DFT results

r2SCAN+rVV10//rev-vdW-DF2 run on an adlayer of CH3 on Mo(111), 1.2 nm² cell (remark: at best metastable in rev-vdW-DF2) finished: mean adsorption energy per adsorbate at 11.6 per nm² (negative values mean binding) = -1.79 eV